Simulation summary

Within r2SCAN ΔSCF on r2SCAN+rVV10 geometries, a W atom (bonded to 6 Cl, and to 2 Ni and 2 Al of the surface) of intact adsorbed WCl6 on clean NiAl(110) (at a coverage of 1.08/nm²) (remark: not checked against measurements; partly dissociated, with a bond stretched by over 18%; may be in another magnetic state; at best metastable, as a reacted form is lower; less sure for a transition metal in a compound) is found to have an EB(W 4f7/2) + Φ(adsorbate-free surface) − EB(W 4f7/2 of W bonded to 6 Cl in gas-phase WCl6) of -5.91 eV, an initial-state W 4f7/2 binding energy shift (vs. W bound to 6 Cl in gaseous WCl6, work function of the adsorbate-free surface added) of -2.48 eV and a final-state (FS) term of the W 4f7/2 CLS (ref. W bound to 6 Cl in WCl6 gas, adsorbate-free surface WF added) of -3.43 eV.

Within r2SCAN ΔSCF on r2SCAN+rVV10 geometries, a W atom (in Cl3HOW; bonded to O and 3 Cl, and to 3 O of the surface) of the adsorbed product of the step O-WCl4* + H2O → O-WCl3(OH)* + HCl (earlier: WCl5 binds at O-H and loses Cl as HCl) on α-Al2O3 (0001) (hydroxylated, bridging OH: 15.3 nm⁻²) (at a coverage of 0.73/nm²) (remark: not checked against measurements; the product may have lower forms; about the mean of a spin-split line; less sure for a transition metal in a compound) is found to have a XPS chemical shift of W 4f7/2 vs. W bonded to 6 F in WF6(g) of -7.06 eV, a ΔBE_initial(W 4f7/2) vs. W bonded to 6 F in WF6(g) of -4.92 eV and a W 4f7/2 final-state shift (screening part only) vs. W bonded to 6 F in WF6(g) of -2.14 eV.